## the reaction AlH(CH3)2Cl* → AlH(CH3)Cl* + CH3* on Al-terminated θ-CuAl2(001)
optB88-vdW//rev-vdW-DF2 results
remark: this method puts whole depositions too far uphill; an adsorbate has partly split
ΔrE for separately adsorbed species: -0.11 eV

## Ru (0001), bare, RuO4 adsorbed on a full inhibitor layer of pyridine (bound by pyridine → pyridine*; 2.5 per nm²), less one molecule per cell,, 1.57 nm² cell
transition-state theory on rev-vdW-DF2//r2SCAN+rVV10 results
remark: not checked against measurements; with estimated vibrations
activation energy of non-dissociative desorption at 250 °C (Arrhenius): 4.07 eV
log10 of the molecular desorption rate constant in s⁻¹ at 150 °C: -30.7
log10 of the molecular desorption rate constant in s⁻¹ at 250 °C: -21.4
log10 of the molecular desorption rate constant in s⁻¹ at 350 °C: -15.2

## monoclinic HfO2 [No. 14], point defect Co_Hf, charge -1, spin 2, about C1 symmetry, nucleus: Hf with 7 O at 2.04 to 2.26 Å, 3.81 Å from the atom with the most spin
r2SCAN on HSE06 geometries results
remark: hardly checked against measurements for such a metal; the isotropic part lacks core polarization
¹⁷⁷Hf isotropic hyperfine parameter a_iso: 6.44 MHz
¹⁷⁷Hf anisotropic hyperfine parameter b (A∥ = a + 2b): 0.53 MHz

## amorphous InGaZnO4 (cooled at 3 K/ps), Zn atom (neighbours O at 1.99, 1.99 and 2.02 Å; H at 1.73 Å; nearest metal Ga at 3.08 Å; 1.73 Å from the defect) at interstitial H (charge -1; as H on metal; nearest metals Zn at 1.7 Å, Ga at 1.8 Å, Ga at 3.0 Å, Zn at 3.3 Å and Ga at 3.3 Å)
r2SCAN ΔSCF results
remark: not checked against measurements; a learned potential made the glass; usually not the lowest form at this charge; includes a lasting rearrangement of the glass; without the cell's charged background, about 0.2 eV higher per unit of positive charge
ΔBE(Zn 2p) relative to the Zn mean in the defect-free film: -0.23 eV

## wet-etch step in which aqueous HF2⁻ breaks the Al-O bond of the Al2O3 cluster model AlF2(H2O)-OAl(OH)2(H2O), 3 further explicit waters, etchant at 1 mol/L, a path on which the metal first binds the new group
PBE0-D3(BJ)/SMD//B3LYP-D4 results
remark: this method missed its lab check; includes the metal's uptake of water; the metal may hold too few waters; forms with a further bridge, which can be much lower, were left out
ΔG of the product complex vs. separated reactants (25 °C): -48.6 kJ mol⁻¹

## α-cristobalite SiO2(101) with 4.9 NH2 per nm², reaction N-H* + SiMe3(NMe2) → N-SiMe3* + HNMe2 (SiMe3(NMe2) = (dimethylamino)trimethylsilane), 1.63 nm² cell
rev-vdW-DF2//r2SCAN+rVV10 results
remark: r2SCAN+rVV10 missed its lab check on barriers; the slab has a lower form; the surface is metastable, as it has a lower form
activation energy from the adsorbed state: 1.28 eV
ETS − E(separated reactants): 0.67 eV

## Al [No. 225], cleavage along a (111) plane decorated with H interstitials, 7.26 H per nm² or 1 per 2 primitive cells of the plane, neutral cell, cut between atomic planes 2.30 Å apart
r2SCAN+rVV10 on r2SCAN geometries results
remark: not checked against measurements
relaxed cleavage energy (sum over both faces): 1.487 J m⁻²

## the gas-phase reaction Rh(allyl)(CO)2 + H2 → RhH(CO)2 + propene
r2SCAN-D4//PBE0-D3(BJ) results
remark: not checked against measurements
enthalpy change of the reaction at 298 K: 115.4 kJ mol⁻¹